Computed values

crystal; space group; case; method; remark; result
(100)-oriented Ir4FeRu4 surface; I4/mmm, no. 139; 8.0 Å film; hybrid DFT (HSE06); -; "density of states within about 0.2 eV of the Fermi energy 0.648 states/eV per atom; spin polarization near E_F -11.81 %; maximum site-projected spin moment 3.606 μ_B"
Ga2Ni2Ca; -; (100) thin film, about 8 Å thick; DFT-PBEsol; -; density of states within about 0.2 eV of the Fermi energy 0.569 states/eV per atom
(0001)-oriented PtRh3 surface; P63/mmc, no. 194; 8.8 Å film; WC; -; density of states within about 0.2 eV of the Fermi energy 2.085 states/eV per atom
HfSbS4; C2/m, no. 12; -; r2SCAN+rVV10; -; density of states within about 0.2 eV of the Fermi energy 0.290 states/eV per atom
(100)-oriented IrFe7 surface; I4/mmm, no. 139; 8.0 Å film; hybrid DFT (HSE06); -; "density of states within about 0.2 eV of the Fermi energy 0.381 states/eV per atom; maximum site-projected spin moment 3.296 μ_B"
CaTl3; Pm-3m; -; HISS; -; "density of states within about 0.2 eV of the Fermi energy 0.463 states/eV per atom; Fermi velocity averaged over the Fermi surface 10.59 10⁵ m/s"
TiNb2Mo3; P4/mmm; -; HSE03; -; density of states within about 0.2 eV of the Fermi energy 0.993 states/eV per atom
Hf3Zr3GaBi2; P-62m; -; r2SCAN-L; -; density of states within about 0.2 eV of the Fermi energy 0.377 states/eV per atom
HfZrN2; P-6m2; (11-20) surface, 7.9 Å film; DFT (r2SCAN); -; density of states within about 0.2 eV of the Fermi energy 0.456 states/eV per atom
Al4Pd5Mg; P4/mmm, no. 123; -; HSEsol; -; density of states within about 0.2 eV of the Fermi energy 0.295 states/eV per atom
Au3In3Sn; R-3; (11-20) surface, 8.2 Å film; hybrid DFT (HSE06); doubtful; density of states within about 0.2 eV of the Fermi energy 0.324 states/eV per atom
SrAu4ZnIn; -; (100) film, about 7 Å thick, with Cu for the outermost Au; HISS; doubtful; density of states within about 0.2 eV of the Fermi energy 0.267 states/eV per atom
Al2AuPtLa; P4/nmm, no. 129; -; hybrid DFT (HSE06); -; density of states within about 0.2 eV of the Fermi energy 0.503 states/eV per atom
Fe4LuGe2; -; (100) thin film, about 10 Å thick, with Sn for the outermost Ge; DFT-PBEsol; -; "density of states within about 0.2 eV of the Fermi energy 0.801 states/eV per atom; spin polarization near E_F -14.29 %; maximum site-projected spin moment 2.137 μ_B"
Ni5Al; P-62m; (10-10) surface, 3.7 Å film; hybrid DFT (HSE06); -; "density of states within about 0.2 eV of the Fermi energy 0.215 states/eV per atom; spin polarization near E_F 4.35 %; maximum site-projected spin moment 0.901 μ_B"
Ni2CuSb; Fm-3m; (110) surface, 4.2 Å film; DFT (r2SCAN); -; density of states within about 0.2 eV of the Fermi energy 0.831 states/eV per atom
(110)-oriented Zn2Ca3Sr surface; P4mm, no. 99; 10.5 Å film; HISS; doubtful; density of states within about 0.2 eV of the Fermi energy 0.784 states/eV per atom
InPt2Ca2; C2/c, no. 15; -; DFT-PBEsol; -; density of states within about 0.2 eV of the Fermi energy 0.374 states/eV per atom
(11-20)-oriented Co3Ru surface; P-6m2, no. 187; 6.4 Å film; DFT-PBEsol; -; "density of states within about 0.2 eV of the Fermi energy 1.309 states/eV per atom; spin polarization near E_F -37.23 %; maximum site-projected spin moment 1.891 μ_B"
VFe2Pt2; -; (001) film, about 8 Å thick ({110} on the underlying tetragonal axes); DFT-PBEsol; doubtful; "density of states within about 0.2 eV of the Fermi energy 1.079 states/eV per atom; spin polarization near E_F -34.87 %; maximum site-projected spin moment 2.766 μ_B"
(001)-oriented In2Ag2Au3 surface; C2/m, no. 12; 12.9 Å film; DFT-PBEsol; -; density of states within about 0.2 eV of the Fermi energy 0.307 states/eV per atom
CuPt2; -; (0001) thin film, about 13 Å thick, with Ni for the outermost Pt; HSE12s; -; "density of states within about 0.2 eV of the Fermi energy 0.343 states/eV per atom; spin polarization near E_F -1.62 %; maximum site-projected spin moment 1.022 μ_B"
(100)-oriented Ti2PdGe2 surface; P4/mbm, no. 127; 9.6 Å film; DFT-PBEsol; -; density of states within about 0.2 eV of the Fermi energy 0.996 states/eV per atom
PdGa3; -; (100) film, about 8 Å thick; optB88-vdW; doubtful; density of states within about 0.2 eV of the Fermi energy 0.345 states/eV per atom